Computed values

Compound  Symmetry  System  Functional  Remark  Result
Rh(211) with adsorbed CHCOH  -  -  rev-vdW-DF2  -  d_min(C–Rh), adsorbate C to surface Rh 2.06 Å; carbon–hydrogen bond length in the adsorbate 1.10 Å; C-C bond length of the adsorbed species 1.44 Å; carbon–oxygen bond length in the adsorbate 1.36 Å; oxygen–hydrogen bond length in the adsorbate 0.98 Å
reaction 1/2 [RuF5]2(g) + 5/2 HCHO(g) → Ru(s) + 5/2 CO(g) + 5 HF(g)  -  -  RPBE//rev-vdW-DF2  this method missed its lab check, putting depositions too far uphill  electronic energy change of the reaction, ΔE -2.67 eV; free energy of reaction, ΔG_r, at 200 °C and a partial pressure of 1 bar for each gas -5.81 eV; free energy of reaction, ΔG_r, at 300 °C and a partial pressure of 1 bar for each gas -6.44 eV; free energy of reaction, ΔG_r, at 400 °C and a partial pressure of 1 bar for each gas -7.06 eV
gas-phase ion-pair dissociation e⁻ + SnF2Br → SnF2⁺ + Br⁻ + e⁻  -  -  ωB97M-V//ωB97X-D3(BJ)  not checked against measurements  thermodynamic energy threshold E_thr at 0 K 8.82 eV
amorphous In-Ga-Zn oxide (In:Ga:Zn = 2:1:1)  -  H atom (of a hydroxyl; nearest O at 0.993 and 1.77 Å; its O has Zn at 2.01 Å (which has 4 O), In at 2.29 Å (6 O), In at 2.40 Å (5 O)) at interstitial H (charge +1; as a hydroxyl; nearest metals Zn at 2.3 Å, Zn at 2.3 Å, In at 2.6 Å, Ga at 2.8 Å and In at 3.0 Å)  r2SCAN  such values missed their lab check, which had only other elements; a learned potential made the glass  ²H quadrupole coupling constant C_Q 0.214 MHz; electric field gradient asymmetry parameter 0.03
gaseous Hf(OMe)4(CO)  -  name: carbonyltetramethoxohafnium  PBE0-D3(BJ)//ωB97X-D3(BJ)  not checked against measurements  first vertical ionization energy 8.95 eV; adiabatic ionization energy (AIE) 8.49 eV; adiabatic electron affinity 0.55 eV; first VDE of the corresponding monoanion 1.80 eV
loss of neutral CO from gas-phase Pt(CO)⁺ to give Pt⁺  -  -  ωB97M-V//ωB97X-D3(BJ)  not checked against measurements; unsure, as CCSD(T) disagrees; includes a large, rough spin-orbit shift  fragmentation energy at 0 K 2.31 eV
clean Si(001)-2×1 with rebonded SB steps  -  reaction SiH4(g) → SiH3* + H* (dissociative adsorption) at two neighbouring rebonded atoms at a step's foot (bare Si and bare Si), 4.73 nm² cell  r2SCAN+rVV10  the steps were kept buckled, though a level form with spins is lower in some methods  zero-point energy correction to the activation energy from the adsorbed state -0.03 eV; zero-point energy correction to the transition-state energy relative to the separated reactants 0.00 eV; ΔZPE_ads before reaction 0.03 eV
gas-phase dissociative electron attachment e⁻ + GeCl2(OtBu) → GeCl(OtBu)⁻ + Cl  -  -  r2SCAN-D4//ωB97X-D3(BJ)  not checked against measurements  thermodynamic energy threshold E_thr at 0 K 1.21 eV
neutral Se atom interacting with a neutral Zr atom in vacuum  -  zero of energy at infinitely separated atoms, lowest electronic state obtained  scalar-relativistic MP2  not checked against measurements  interaction energy at a separation of 0.9 Å 256.6 eV; interaction energy at a separation of 1 Å 168.1 eV; interaction energy at a separation of 1.1 Å 110.9 eV; interaction energy at a separation of 1.3 Å 47.42 eV; interaction energy at a separation of 1.4 Å 30.64 eV; interaction energy at a separation of 1.5 Å 18.25 eV
1T-HfS2  P-3m1  interstitial C  HSE06  a lower state may be missing; a charge may not be stable; this method missed its lab check on levels  zero-phonon line (ZPL) for hole capture at q = -1 0.93 eV; relaxation energy E_rel (hole capture, initial charge -1) 0.70 eV; average vibrational quantum for hole capture by a center of charge -1 47 meV; classical barrier for nonradiative hole capture in charge state -1 0.02 eV
[MoO3(C2O4)]²⁻ in aqueous solution  -  distorted trigonal bipyramidal, singlet, ligand bound by 2 carboxyl O; ligand, in any protonation state: oxalate  B3LYP-D4/C-PCM with no outer waters  -  shortest Mo–O bond distance to the ligand's carboxyl O 2.102 Å; max r(Mo–O) for bound carboxyl O 2.246 Å; shortest bond length from Mo to oxo 1.735 Å; longest bond length from Mo to oxo 1.742 Å
monoclinic ZrO2  -  substitutional C impurity at the O site complexed with a substitutional Mg impurity at the Zr site, charge +4, at a 3-fold site of O, C1 symmetry, local vibrational mode: the highest of 3  RPBE at r2SCAN's lattice  its lab check passed, but had no case like this  mode frequency (harmonic) 1574 cm-1
TiN(001)/a-HfO2/TiN(001) stack with an interstitial F  -  N = 8.6×10¹³ cm⁻², 1.7 Å from the electrode's outermost plane at interface 1  HSE06  one site in one model; includes a wider rearrangement of the stack; not checked against measurements  ΔE_f at the gate-electrode Fermi level, F2 molecules as reference -4.13 eV
an extra Al atom in amorphous Ta40W35Si25  -  relaxed from the largest voids, mean over sites  PBEsol on r2SCAN geometries  not checked against measurements; a learned potential made the glass; the glass settled further at some sites  E_sol (ref. bulk Al) 0.55 eV
amorphous SiO2 with 4.1 OH/nm²  -  reaction [C4H10O2Si]H* + Ru(EtCp)2 → [C4H10O2Si]Ru(EtCp)* + EtCpH (Ru(EtCp)2 = bis(ethylcyclopentadienyl)ruthenium) at a full inhibitor layer of butyltrihydroxysilane (bound by Si(nBu)(OH)3 + H* → SiC4H11O2* + H2O; 2.8 per nm²), less one molecule per cell,, surface cell area 1.45 nm²  optB88-vdW//r2SCAN+rVV10  not checked against measurements; an unconfirmed saddle; one patch of a glass that a learned potential made; the slab has a lower form  E_TS relative to the separated reactants 0.63 eV; activation energy E_a referenced to the adsorbed state 2.02 eV
aqueous cleavage of the Si-Si bond of Si(SiH3)(PH2)(OH)-SiH3 (a cluster model of silicon with phosphorus) by OH⁻  -  3 additional explicit water molecules, 1 M etchant, associative mechanism  ωB97M-V/SMD//B3LYP-D4  this method missed its lab check  relative electronic energy of the pre-reactive complex (separated reactants set to zero) -81.2 kJ mol⁻¹; relative electronic energy of TS1 (Si–O bond forming, separated reactants = 0) -37.8 kJ mol⁻¹; E_el(INT1, adduct) − E_el(separated reactants) -73.3 kJ mol⁻¹; electronic energy at the second saddle point (breaking Si···Si bond) with the separated reactants taken as zero -55.6 kJ mol⁻¹; relative electronic energy of the second intermediate (bond cleaved, new group at the center, separated reactants set to zero) -74.2 kJ mol⁻¹; electronic energy of the third saddle point (H transfer) relative to the separated-reactant limit -60.1 kJ mol⁻¹
wurtzite ZnO with Ca on 8.33% of the cation sites  -  stress-free, one quasi-random Zn44Ca4O48 cell  r2SCAN+rVV10  not checked against measurements  c-axis longitudinal acoustic velocity with piezoelectric stiffening 6.23 km s⁻¹
layer of fluorine atoms adsorbed on the silicon-terminated (021) face of ZrSi2 (indexed with c < a < b)  -  supercell area of 0.92 nm²  rev-vdW-DF2  not checked against measurements  adsorbate formation energy averaged over the layer, 1.1 nm⁻², with the chemical potential set by F2(g) -4.20 eV
amorphous HfO2 with 6.7 OH/nm²  -  (cyclopentadienyl)tris(dimethylamido)hafnium adsorbed on a full inhibitor layer of HCOOH (bound by HCOOH + OH* → CHO2* + H2O; 6.7 per nm²), lateral cell area 1.19 nm², under 10 Pa of gas  transition-state theory on r2SCAN+rVV10  not checked against measurements; one patch of a glass that a learned potential made; with estimated vibrations  log₁₀ of the equilibrium fractional surface coverage of the undissociated molecule at 250 °C, reactions excluded -6.0
amorphous oxide of Ga and Zn in the atomic ratio 5:1  -  O atom (bonded to 2 Ga and 1 Zn at 1.82 to 1.90 Å), pristine structure from quench run 1  LAK on r2SCAN geometries  such values missed their lab check; a learned potential made the glass  ¹⁷O quadrupolar coupling constant C_Q 5.62 MHz
the reaction CH3N* → CH2N* + H* on Al/Ir-terminated IrAl(110)  -  -  rev-vdW-DF2  this method missed its lab check  activation energy from the adsorbed reactant 0.82 eV
reaction cod* → cyclo[CH2CH2CHCHCH2CHCHCH]* + H* on Cu(111)  -  cod: 1,5-cyclooctadiene  harmonic transition-state theory on r2SCAN+rVV10//rev-vdW-DF2  the same calculation in rev-vdW-DF2 missed its lab check on barriers  log₁₀ of the forward rate constant k_f (s⁻¹) at 200 °C 4.6; log₁₀ of the forward rate constant k_f (s⁻¹) at 300 °C 6.0; log₁₀ of the forward rate constant k_f (s⁻¹) at 400 °C 7.0; base-10 logarithm of the per-site reverse rate constant in s⁻¹ at 300 °C and unit coverages 7.4; log10 γ at 300 °C, γ = reaction probability per gas-surface collision -2.4
C49-TiSi2  -  -  r2SCAN  not checked against measurements  areal ballistic conductance for transport normal to the (111) plane 0.375 ×10¹⁵ S/m²; ballistic conductance per area, mean over all planes 0.330 ×10¹⁵ S/m²
ZrO2:Dy (18.8 cat%) in the monoclinic P21/c phase with compensating V_O on 4.69% of sites  -  0 GPa, Zr26Dy6O61 quasirandom supercell, single configuration  r2SCAN  not checked against measurements  shortest pseudocubic lattice parameter 5.224 Å; second-longest pseudocubic lattice parameter 5.250 Å; max(a_pc, b_pc, c_pc) 5.366 Å
parallel bilayer of InSe with its upper layer shifted 5/12 of the cell's long diagonal from AbbA AbbA stacking  -  under a vertical pressure of 4 GPa, sites lettered from the bottom, anions in capitals, AbbA BccB is at 1/3  r2SCAN+rVV10  not checked against measurements  energy (enthalpy) relative to AbbA BccB stacking 33.17 meV per unit cell; perpendicular distance between facing atomic planes of neighbouring layers 2.712 Å; ΔV (top vacuum − bottom vacuum) -2.3 mV
KZrS2  R-3m, No. 166  r²SCAN geometry  r2SCAN  the lattice has imaginary phonons at 295 K in one or more functionals  areal ballistic conductance for transport normal to the (0001) plane 0.115 ×10¹⁵ S/m²; areal ballistic conductance for transport normal to the (10-10) plane 0.473 ×10¹⁵ S/m²; areal ballistic conductance for transport normal to the (11-20) plane 0.467 ×10¹⁵ S/m²; areal ballistic conductance for transport normal to the (10-11) plane 0.468 ×10¹⁵ S/m²
GdScO3 crystallized in a perovskite lattice  -  (001) layer biaxially strained by +2%, P21/m space group, pseudocubic a axis no longer than b  PBEsol on r2SCAN+rVV10 geometries  not checked against measurements  avg. O Born effective charge (BEC, aa component) -2.69 e; ⟨Z*_bb⟩ of O -2.47 e; mean oxygen Born dynamical charge along c -2.74 e
Li2RhGa  F-43m, No. 216  -  RPBE + Boltzmann transport with electron-phonon scattering  the same calculation in r2SCAN missed its lab check  intrinsic (phonon-limited) resistivity ρ at 295 K 8.69 uOhm cm; electron mean free path at 295 K, ρλ/ρ_ph 11.5 nm
Ti5Si3  P63/mcm  jump of one host Ti atom into a neighboring Ti vacancy, 3.22 Å jump with fractional vector -0.25, 0.25, 0, from the 6g Ti site to an equivalent one  RPBE + a wind-force scattering model  the same calculation in r2SCAN missed its lab check; may be far off, as the crystal has few carriers; rough, as the atom's moment jumps along the path; not relaxed in its magnetic state; its sign is often wrong in transition metals  K (= Z*_w·ρ, j ∥ jump direction, negative along the electron flow) 610 uOhm cm
InGaZnO4 (amorphous, quench rate = 270 K/ps)  -  O atom (neighbours Ga at 1.86 Å (which has 4 O), Zn at 1.90 Å (4 O), In at 2.10 Å (4 O); 2.7 Å from the defect) at an O vacancy (charge +1; the missing O was bonded to 2 In and 1 Zn; nearest metals Zn at 1.9 Å, In at 2.2 Å, In at 2.5 Å, Zn at 2.8 Å and Zn at 3.1 Å)  HSE06 on r2SCAN geometries  a learned potential made the glass; this form is never the stable one in HSE06  s-projected atomic spin population (PAW sphere) 0.008 electrons; p spin population ρ_p inside the atom's PAW sphere 0.054 electrons
amorphous oxide of In and Zn in the atomic ratio 2:1  -  O atom (bonded to 4 In; 3.67 Å from the defect) at an O vacancy holding one H (charge +1; as H on metal; the missing O was bonded to 3 In and 1 Zn; nearest metals Zn at 2.2 Å, In at 2.2 Å, In at 2.3 Å, In at 2.3 Å and Zn at 3.4 Å)  HSE06 on r2SCAN geometries  such values missed their lab check; a learned potential made the glass  ¹⁷O quadrupolar coupling constant C_Q 3.75 MHz
gas-phase ion-pair dissociation e⁻ + SiF2Cl → SiF2⁺ + Cl⁻ + e⁻  -  -  B2GP-PLYP-D3(BJ)//ωB97X-D3(BJ)  not checked against measurements  thermodynamic energy threshold E_thr at 0 K 9.76 eV